Computed values

formula; case; functional; remark; result
the gas-phase dissociative ionization e⁻ + PtO(OH) → PtO⁺ + OH + 2 e⁻; -; PBE0-D3(BJ)//ωB97X-D3(BJ); not checked against measurements; thermochemical threshold energy at 0 K 13.14 eV
the reaction SiH3OH* → SiH2OH* + H* on Si-terminated Mo3Si(110); -; optB88-vdW//rev-vdW-DF2; not checked against measurements; reaction energy (each species adsorbed separately) 0.32 eV
c-elemental silicon; C–vacancy pair, charge -2, atom: Si with 4 Si at 2.34 to 2.92 Å, 2.1 Å from the defect; PBEsol ΔSCF on r2SCAN geometries; "such values missed their lab check; the ground state's spin is unsure; one k-point can split like atoms by about 0.3 eV; the frozen core may make Si's shifts 10 to 20% too large"; core-level Si 2p binding-energy shift (relative to the perfect crystal) -1.00 eV
OH-terminated amorphous Ta2O5 (4.7 OH nm⁻²); (dimethylamino)trimethylsilane adsorbed, A = 1.27 nm² per cell; optB88-vdW//r2SCAN+rVV10; "not checked against measurements; one patch of a glass that a learned potential made; the slab has a lower form"; molecular adsorption energy (negative if bound) -1.40 eV